Computed values

At the r2SCAN+rVV10 level, CdNa4P2 [No. 166] shows a calculated Kane energy at the minimum direct band gap of 0.00 eV.
At the a fit to the RPA's screening (on r2SCAN's bands) level, GaZnSiAs3 [No. 8] shows a range-separation parameter μ of 1.21 Å⁻¹.
At the PBEsol, of the electrons alone, at long wavelengths level, InCdLiS2 [No. 160] shows a refractive index (RI) of 2.694 and an optical birefringence of 0.095.
At the r2SCAN+rVV10, averaged at 300 K level, Li2BaSrSb2 [P63/mmc] shows a ⟨mh*⟩ of 0.27 m_0.
According to r²SCAN, NiWB2 [No. 11] has a volume per atom of 9.4 Å3/atom.
At the r²SCAN level, zinc oxide shows a density of 5.70 g/cc, a signed distance to the hull of all other phases (positive above) of -968 meV per atom and a cohesive energy of 3.77 eV atom⁻¹. Measurements on ZnO (P63mc) find a density of 5.61 g/cm³ (theoretical density) and a cohesive energy of 173.8 kcal/mol (atomization energy per formula unit).
At the r²SCAN level, Sr2TiO3(TeO3) [R3] shows a volume per atom of 14.4 Å3/atom.
At the HSE06 level, AgYBaSe3 [No. 63] shows a calculated bandgap of 2.07 eV.
At the r²SCAN level, scandium(III) selenide [No. 12] shows a static dielectric constant of 22.6.
According to r2SCAN+rVV10, Sr2Ni5Si3 [Ibam] has a net spin moment of 0.00 μ_B/atom.
At the r²SCAN level, RhThH6 [No. 166] shows a volume per atom of 8.7 Å3/atom.
According to PBEsol, NbZrC2 [No. 194] has an E_form of -0.74 eV atom⁻¹.
At the r2SCAN+rVV10 level, TlNa3F6 [No. 146] shows a static dielectric constant of 5.0.
At the PBEsol, with HSE06's band energies level, SmNaSe2 [No. 166] shows a μn in the basal plane of a hexagonal, trigonal or tetragonal structure of 55 cm²/Vs, a basal-plane hole mobility (tetragonal, trigonal or hexagonal crystal) of 14 cm²/Vs, an acoustic-phonon contribution to the hole resistivity, to the nearest 5% of 5 % and an ambipolar carrier mobility of 23 cm²/Vs.
At the HSE06, of the electrons alone, at long wavelengths level, NaI2O4F3 [No. 12] shows a refractive index (RI) of 1.629 and an optical birefringence of 0.215.
According to phonons at Γ and the response to a field (r2SCAN), Be4ZnS5 [No. 5] has an ε_static as supplied to AMSET of 7.5 and an effective energy of the polar optical phonons of 63 meV.